DFT results

Task: estimate the r2SCAN result for rhombohedral Y$_3$Pd$_4$ [R$\bar{3}$].
Answer: a-axis resistivity at 300 K 36 micro-ohm cm and resistivity ρ$_c$ at T = 300 K 31 micro-ohm cm

Q: What does HSE06 + SOC give for n-type carriers in monoclinic Zn$_2$InAsO$_6$ [C2/c]?
A: The 300 K Seebeck coefficient when doped to 1e+18 carriers per cubic centimeter is -322 uV/K, the 300 K Seebeck coefficient when doped to 1e+19 carriers per cubic centimeter is -142 uV/K and the 300 K Seebeck coefficient when doped to 1e+20 carriers per cubic centimeter is -38 uV/K.